First-principles data

| Compound | Space group | Functional | Result |
|---|---|---|---|
| Ga$_{13}$As$_5$O$_{32}$ | P$\bar{1}$, #2 | r2SCAN+rVV10 | theoretical density 5.94 g/cm^3; ΔE vs. competing phases 16 meV per atom; cohesive energy per atom 4.78 eV per atom |
| CuNbF$_8$ | C2/m, #12 | r2SCAN+rVV10 | theoretical density 3.59 g/cm^3; ΔE vs. competing phases 30 meV per atom; cohesive energy per atom 4.47 eV per atom |
| Ti$_3$V$_2$Ru$_2$ | R$\bar{3}$m, #166 | r²SCAN | theoretical density 7.32 g/cm^3; ΔE vs. competing phases -11 meV per atom; cohesive energy per atom 5.65 eV per atom; N(E$_F$) 0.46 per eV per atom |
| SrLa$_2$Y$_4$NiBi$_5$S$_2$ | R3m, #160 | r2SCAN+rVV10 | theoretical density 7.27 g/cm^3; cohesive energy per atom 4.84 eV per atom; N(E$_F$) 0.225 per eV per atom |